Calculated properties

| Formula | Space group | Method | Remark | Formation energy [eV per atom] |
|---|---|---|---|---|
| Mg5S4Te | R3m | r²SCAN | doubtful: it includes the strain energy of another functional's geometry | -1.5 |